DFT results

## CoWO3(SeO4) (space group Pmn21)
r2SCAN+U+rVV10 results
maximum atomic magnetic moment μ_max: 2.59 Bohr magnetons
spontaneous magnetization: 0.00 T
ferromagnetic stabilization energy relative to the lowest competing magnetic order: -8 meV per magnetic atom

## tetragonal BaZrO2 (space group P4mm)
DFT-r2SCAN results
maximum atomic magnetic moment μ_max: 0.12 Bohr magnetons
spontaneous magnetization: 0.00 T
abs(P(EF)): 6 %

## orthorhombic Mn2F5 (space group Cmcm)
r2SCAN+U results
maximum atomic magnetic moment μ_max: 4.07 Bohr magnetons
spontaneous magnetization: 0.00 T
ferromagnetic stabilization energy relative to the lowest competing magnetic order: -8 meV per magnetic atom

## orthorhombic MnFeHfN3 (space group Cmc2_1)
DFT-r2SCAN results
maximum atomic magnetic moment μ_max: 3.53 Bohr magnetons
spontaneous magnetization: 0.00 T
ferromagnetic stabilization energy relative to the lowest competing magnetic order: -526 meV per magnetic atom

## YBiCoO6 (space group P4/nmm)
r2SCAN+U+rVV10 results
maximum atomic magnetic moment μ_max: 2.16 Bohr magnetons
spontaneous magnetization: 0.16 T
abs(P(EF)): 76 %
ferromagnetic stabilization energy relative to the lowest competing magnetic order: -26 meV per magnetic atom

## cubic FeCoSb (space group F-43m)
DFT-r2SCAN results
maximum atomic magnetic moment μ_max: 3.12 Bohr magnetons
spontaneous magnetization: 0.97 T
abs(P(EF)): 100 %
ferromagnetic stabilization energy relative to the lowest competing magnetic order: 127 meV per magnetic atom

## trigonal Co2IrSn (space group P3m1)
DFT-r2SCAN results
remark: the magnetic order is undecided
maximum atomic magnetic moment μ_max: 2.12 Bohr magnetons
spontaneous magnetization: 0.74 T
abs(P(EF)): 51 %
ferromagnetic stabilization energy relative to the lowest competing magnetic order: 0.0 meV per magnetic atom

## NiPdCu (space group I4mm)
DFT-r2SCAN results
remark: the magnetic order is undecided
maximum atomic magnetic moment μ_max: 0.80 Bohr magnetons
spontaneous magnetization: 0.29 T
ferromagnetic stabilization energy relative to the lowest competing magnetic order: 3 meV per magnetic atom